Computed values

compound, symmetry, theory, remark, result
FeTa2Te6, "C2/m, no. 12", r2SCAN+rVV10, -, theoretical density 8.27 g/cm³; energy above the convex hull of competing phases 52 meV atom⁻¹; crystal binding energy relative to isolated atoms 4.34 eV per atom; density of states at the Fermi energy 0.37 per eV per atom
S3Tm2, "Pnma, no. 62", r2SCANh, 4f levels left out, calculated direct band gap 1.47 eV
NaCuO2, C2/m, r2SCAN+U, -, calculated bandgap energy 1.1 eV
Cu5InO4, "P2_1/c, no. 14", r2SCAN+rVV10, -, calculated direct band gap 0.11 eV
Rh2S6SiZn, "Cm, no. 8", r2SCAN+rVV10, -, E_form -0.7 eV per atom
MgN2V, "R-3m, no. 166", DFT (PBEsol), -, compression modulus 223 GPa
NbPt3Si, Cmcm, r2SCAN meta-GGA, -, net magnetization 0.0 Bohr magnetons per atom
La4NiHfTiN7, P42mc, DFT (PBEsol), -, V/N 15 Å³ per atom